{"compound": "Al2PSb", "space_group": "#31", "system": "on the lattice of Ga2PSb", "method": "WC", "calculated band gap E_g [eV]": 0.4}
{"compound": "TaHfMoRh", "space_group": "P4mm", "system": "on the lattice of TaNbMoRh", "method": "SCAN", "DOS within ~0.2 eV of E_F [states/eV per atom]": 0.449}
{"compound": "InCr2B2", "space_group": "#65", "method": "OFR2", "cell volume per atom [Å³/atom]": 11}
{"compound": "TaRhCo", "space_group": "P63/mmc", "method": "PET-OMat-S (machine-learned potential)", "remark": "without LO-TO splitting", "top zone-centre optical mode [1/cm]": 264}
{"compound": "ZrGeO4", "space_group": "I41/a", "system": "-1.6% biaxial strain in the (100) plane", "method": "HLE17", "calculated E_g (direct) [eV]": 4.513}
{"compound": "Ga4Se3S", "space_group": "#186", "method": "revTPSS", "remark": "doubtful: it includes the strain energy of another functional's geometry", "formation energy from the elements [eV per atom]": -0.6}
{"compound": "PdHf2Te6", "space_group": "#148", "method": "PET-OMAD-S (machine-learned potential)", "remark": "doubtful: the cell and its end members may not have kept one structure", "alloy formation enthalpy from the P-3m1 parent compounds PdTe2 and HfTe2 [meV/atom]": 100.4}
{"compound": "KNbO3", "space_group": "P4mm", "system": "-2% uniaxial strain along [001]", "method": "GGA-PBEsol", "frequency of the lowest Γ-point optical mode (negative values denote imaginary frequencies) [1/cm]": -165.6, "orientationally averaged electronic relative permittivity ε_r,∞": 6.058, "polarization-averaged long-wavelength refractive index": 2.461, "birefringence (n_e − n_o)": -0.140, "measured": "unstrained KNbO3 (Amm2): electronic permittivity 4.69, refractive index 2.33 (at 633 nm); unstrained KNbO3 (orthorhombic, Amm2): size of the birefringence 0.1323 (single crystal, at 1064 nm)"}
{"compound": "MgGeP2O8", "space_group": "#12", "system": "+1% uniaxial strain along [001]", "method": "r2SCAN+D3(BJ)", "static dielectric constant κ": 8}
{"compound": "SnInLaCa", "space_group": "#216", "method": "PET-OMat-S (machine-learned potential)", "formation energy from the elements [eV per atom]": -0.6}
{"compound": "In3AlAg4Mg2Sr2", "space_group": "#8", "method": "GGA-PBEsol", "bulk modulus B_0 [GPa]": 52}
{"compound": "niobium diphosphide (NbP2)", "space_group": "#12", "system": "+1% biaxial strain in the (001) plane", "method": "r²SCAN", "energy difference ΔE with respect to the unstrained lattice [meV/atom]": 3.062, "mean in-plane normal stress in the tension-positive convention [GPa]": 3.022}